Computed values

SnNiCo₃Y (space group #10) by DFT-PBEsol → bulk modulus B 138 GPa
Ta₂ZrTiSi₂ (space group #107) by PET-OMAD-S (machine-learned potential) → bulk modulus B 154 GPa
K₃HF₂ (space group #164) by PET-MAD-S 1.6 (machine-learned potential) → bulk modulus B 25 GPa
Al₂Ru₄TaTi (space group #123) by DFT-PBEsol → bulk modulus B 243 GPa
Ag₅Fe₄ (space group #139) by MACE-MPA-0 (machine-learned potential) → bulk modulus B 93 GPa
PdCa₂ (space group #140) by DFT-PBEsol → bulk modulus B 42 GPa
K₂RbH₃ (space group #71) by DFT-PBEsol → bulk modulus B 12 GPa
Pd₃CoSi₈ (space group #65) by DFT-HSE06 → bulk modulus B 155 GPa
Ta₂HfC₂ (space group #71) by HSEsol → bulk modulus B 240 GPa
Ga₃AlSi₂O₁₀ (space group #34) by DFT-PBEsol → bulk modulus B 141 GPa
CsKNaAu3Bi2 (space group R3m) by PET-OMAD-S (machine-learned potential) → bulk modulus B 19 GPa
AlBPSb (space group #156) by SevenNet-l3i5 (machine-learned potential) → bulk modulus B 79 GPa
KRhSe2 (space group R3m) by DFT-PBEsol → bulk modulus B 58 GPa
Pt₂Zr₂Se₇Te (space group #156) by HSE06+D3(BJ) → bulk modulus B 57 GPa
NbYO₄ (space group #65) by DFT-PBEsol → bulk modulus B 182 GPa
CdAg₂GeSe₂S₂ (space group #5) by PET-MAD-S 1.6+D3(BJ) (machine-learned potential) → bulk modulus B 52 GPa
Na₂KPOS₃ (space group #8) by SevenNet-l3i5 (machine-learned potential) → bulk modulus B 22 GPa
BaSrAsCl (space group #160) by DFT-PBEsol → bulk modulus B 30 GPa
AgGa2PTe2 (space group I-4m2) by SevenNet-0 (machine-learned potential) → bulk modulus B 45 GPa
TlLiRbSb (space group #160) by AM05 → bulk modulus B 15 GPa
Rh₂LaBaGe₂ (space group #99) by DFT-HSE06 (remark: doubtful: it relaxed to a cell whose proportions differ from the given one's by over 8%) → bulk modulus B 32 GPa
GaIn₅As₆ (space group #21) by DFT-PBEsol → bulk modulus B 57 GPa
TaMoSSe3 (space group P3m1) by rVV10 → bulk modulus B 50 GPa
TiScB₄ (space group #191) by DFT-PBEsol → bulk modulus B 230 GPa
Pd5Sn (space group C2/m) by DFT-HSE06 → bulk modulus B 169 GPa
PtPdSi (space group #216) by DFT-r2SCAN → bulk modulus B 203 GPa
Cu₃V (space group #221) by DFT-HSE06 → bulk modulus B 113 GPa
ScFrS₂ (space group #194) by SG4 → bulk modulus B 50 GPa
AgPdBa₂C (space group #123) by DFT-PBEsol → bulk modulus B 53 GPa
Au₃AgLi₄S₄ (space group #12) by DFT-PBEsol → bulk modulus B 41 GPa
HfTiAl6 (space group P-6m2) by DFT-PBEsol → bulk modulus B 108 GPa
Hg3In3AsP2Se3 (space group Cm) by DFT-PBEsol → bulk modulus B 57 GPa